First-principles data

HISS run on quartz (SiO₂) (P3₂21), carbon–phosphorus defect pair (C(O)–P(Si)), spin state with total moment 1 μB for defect charge +2 and 2 μB for defect charge +1, metastable form of the defect at charge +1 (remark: one charge is never the lowest (negative U); it has rearranged away from the named sites; a lower electronic state was found; the pair isn't bound at some charges; such values missed their lab check) finished: lattice relaxation energy in charge state +2, starting from the relaxed structure of charge state +1 = 2.18 eV, lattice relaxation energy in charge state +1, starting from the relaxed structure of charge state +2 = 3.30 eV
DFT-r2SCAN run on alpha-Al₂O₃ (R3̄c), aluminum-site nickel (Ni(Al)), total spin moment of 1 μB in the 0 charge state and 2 μB in the -1 charge state (remark: such values missed their lab check) finished: lattice relaxation energy in charge state 0, starting from the relaxed structure of charge state -1 = 1.09 eV, SHR in charge state 0, from the geometry of charge state -1 = 14, effective phonon energy ħΩ in charge state 0, along the 0/-1 configuration coordinate = 64 meV, lattice relaxation energy in charge state -1, starting from the relaxed structure of charge state 0 = 1.21 eV, SHR in charge state -1, from the geometry of charge state 0 = 16, effective phonon energy ħΩ in charge state -1, along the 0/-1 configuration coordinate = 65 meV
DFT-HSE06 run on m-ZrO₂, oxygen interstitial (Oᵢ), total spin moment of 0 μB in the +2 charge state and 1 μB in the +1 charge state (remark: a lower electronic state was found; one charge is never the lowest (negative U); such values missed their lab check) finished: lattice relaxation energy in charge state +2, starting from the relaxed structure of charge state +1 = 1.69 eV, SHR in charge state +2, from the geometry of charge state +1 = 27, effective phonon energy ħΩ in charge state +2, along the +2/+1 configuration coordinate = 60 meV, lattice relaxation energy in charge state +1, starting from the relaxed structure of charge state +2 = 3.88 eV, SHR in charge state +1, from the geometry of charge state +2 = 120, effective phonon energy ħΩ in charge state +1, along the +2/+1 configuration coordinate = 31 meV
DFT-r2SCAN run on wurtzite GaN (P63mc), Fe on Ga's site next to In on Ga's site, net spin 5 μB at charge 0 and 4 μB at charge -1, in a metastable form at charge -1 (remark: one charge would lose its carrier to a band; such values missed their lab check) finished: lattice relaxation energy in charge state 0, starting from the relaxed structure of charge state -1 = 0.46 eV, SHR in charge state 0, from the geometry of charge state -1 = 7.3, effective phonon energy ħΩ in charge state 0, along the 0/-1 configuration coordinate = 56 meV, lattice relaxation energy in charge state -1, starting from the relaxed structure of charge state 0 = 0.43 eV, SHR in charge state -1, from the geometry of charge state 0 = 7.0, effective phonon energy ħΩ in charge state -1, along the 0/-1 configuration coordinate = 53 meV
DD-r2SCAN run on wurtzite AlN, silicon–vacancy defect pair (Si(Al)–V(N)), total spin moment of 1 μB in the +1 charge state and 0 μB in the 0 charge state (remark: such values missed their lab check) finished: lattice relaxation energy in charge state +1, starting from the relaxed structure of charge state 0 = 0.83 eV, SHR in charge state +1, from the geometry of charge state 0 = 14, effective phonon energy ħΩ in charge state +1, along the +1/0 configuration coordinate = 50 meV, lattice relaxation energy in charge state 0, starting from the relaxed structure of charge state +1 = 0.80 eV, SHR in charge state 0, from the geometry of charge state +1 = 13, effective phonon energy ħΩ in charge state 0, along the +1/0 configuration coordinate = 52 meV
DD-r2SCAN run on 4H-SiC (P63mc), S on C's site next to interstitial N, on the hexagonal site of C, net spin 1 μB at charge 0 and 0 μB at charge -1, in a metastable form at charge 0 (remark: one charge is never the lowest (negative U); such values missed their lab check) finished: lattice relaxation energy in charge state 0, starting from the relaxed structure of charge state -1 = 0.56 eV, SHR in charge state 0, from the geometry of charge state -1 = 9.0, effective phonon energy ħΩ in charge state 0, along the 0/-1 configuration coordinate = 56 meV, lattice relaxation energy in charge state -1, starting from the relaxed structure of charge state 0 = 0.70 eV, SHR in charge state -1, from the geometry of charge state 0 = 10, effective phonon energy ħΩ in charge state -1, along the 0/-1 configuration coordinate = 63 meV